HoSmRb2Se4 (space group P2/m, monoclinic) by r2SCAN+rVV10 -> electron band mass 0.54 m_e
LiNa2F3 (space group Immm, orthorhombic) by r²SCAN -> electron band mass 0.64 m_e
Cs3Tl3CaCl8 (space group R-3m) by r2SCAN+rVV10 -> electron band mass 0.74 m_e
TiAg2CaS4 (space group I-42m, tetragonal) by r²SCAN -> electron band mass 1.10 m_e
rhombohedral ZrCoF6 by r2SCAN+U -> electron band mass 33.00 m_e
Rb2ZrIBr5 (space group I4mm) by r2SCAN+rVV10 -> electron band mass 1.70 m_e
K3TmSi2O7 (space group P63/mcm) by r²SCAN -> electron band mass 0.57 m_e
ZrS2IBr (space group P-1, triclinic) by r2SCAN+rVV10 -> electron band mass 3.50 m_e
NpLi8O6 (space group R-3, rhombohedral) by r²SCAN -> electron band mass 38.00 m_e
Na2RbGe2Br7 (space group Imm2, orthorhombic) by r2SCAN+rVV10 -> electron band mass 0.22 m_e
MnOCl (space group P21/m, monoclinic) by r2SCAN+U+rVV10 -> electron band mass 0.89 m_e
ordered Sr0.75Ca0.25Br2 (space group R-3m, rhombohedral) by r2SCAN+rVV10 -> electron band mass 0.51 m_e
AmNaFr2Br6 (space group Fm-3m, cubic) by r2SCAN+rVV10 -> electron band mass 4.60 m_e
Rb2SbF5 (space group Cmcm) by r²SCAN -> electron band mass 1.10 m_e
ordered Rb1.5Li0.5PaTe3 (space group C2/m, monoclinic) by r2SCAN+rVV10 -> electron band mass 20.00 m_e
USr2Tl3S6 (space group C2/m, monoclinic) by r2SCAN+rVV10 -> electron band mass 5.20 m_e